Computed values

Co2Se (Cmcm) by LDA => N(E) within ~0.2 eV of EF 0.957 states/eV per atom, spin polarisation in the vicinity of the Fermi level 12.92 %, largest local magnetic moment (spin contribution) 1.147 μB
Ag5GaAs (P4/mmm) by AM05+SOC => N(E) within ~0.2 eV of EF 0.321 states/eV per atom
Hf2Pt3Ru3 (Pmmm), on the lattice of Hf2Pt3Ni3 by r2SCAN => N(E) within ~0.2 eV of EF 0.752 states/eV per atom
Mo7Ni (P4/mmm), lattice fixed to that of TiMo7 by LDA => N(E) within ~0.2 eV of EF 0.934 states/eV per atom
Co4Ir2MoTa (Cmmm), uniaxial strain ε = -1.5% along [001] by r2SCAN => N(E) within ~0.2 eV of EF 0.447 states/eV per atom, spin polarisation in the vicinity of the Fermi level -35.79 %, largest local magnetic moment (spin contribution) 0.870 μB
Pd5Re (Cmmm) by optB88-vdW => N(E) within ~0.2 eV of EF 0.941 states/eV per atom
Ni2MnTa (I4/mmm), lattice fixed to that of TaMnPt2 by r2SCAN => N(E) within ~0.2 eV of EF 0.867 states/eV per atom, average Fermi velocity 3.100 10⁵ m/s, spin polarisation in the vicinity of the Fermi level -58.12 %, largest local magnetic moment (spin contribution) 3.749 μB
TlRhFeZr (F-43m) by WC => N(E) within ~0.2 eV of EF 0.326 states/eV per atom, average Fermi velocity 2.539 10⁵ m/s
Co5Ta3 (Cmmm) by HSE06 => N(E) within ~0.2 eV of EF 0.342 states/eV per atom
In5P2Sb3 (Immm) by mBEEF => N(E) within ~0.2 eV of EF 0.523 states/eV per atom
ε-Ag3Sn (Pmmn), +2% biaxial strain in the (100) plane by PBEsol (remark: doubtful) => N(E) within ~0.2 eV of EF 0.284 states/eV per atom, total energy per atom referenced to zero strain 5.336 meV/atom
RhV (P4/mmm) by rMS-RPBEl => N(E) within ~0.2 eV of EF 1.060 states/eV per atom, average Fermi velocity 4.426 10⁵ m/s
Ga2CuPdCa (I-4m2), at a pressure of 10 GPa by r2SCAN => N(E) within ~0.2 eV of EF 0.465 states/eV per atom
UIrGa5 (P4/mmm), +1.5% uniaxial strain along [100] by r2SCAN => N(E) within ~0.2 eV of EF 0.427 states/eV per atom, total energy per atom referenced to zero strain 2.621 meV/atom, uniaxial tensile stress (negative in compression) 3.111 GPa
ScLu2O2 (I4/mmm) by SOGGA => N(E) within ~0.2 eV of EF 0.909 states/eV per atom
Na2Ag2GeSn (P-6m2) by r²SCAN+SOC => N(E) within ~0.2 eV of EF 0.383 states/eV per atom